Computed values

bare MgO(100), surface Mg atom (bonded to 5 O, and to N of the adsorbate; 0.2 Å above the adsorbate-free surface's top heavy atom; one of 3 alike) beside intact adsorbed Hf(NMe2)4, coverage 0.71 per nm²; HSE06 ΔSCF on r²SCAN+rVV10 geometries (remark: its lab check passed, but had no case like this; its calibration, in a metal, may not carry over); core-level Mg 2p3/2 binding energy (from the vacuum level of the adsorbate-free surface, calibrated to one measured line): 53.57 eV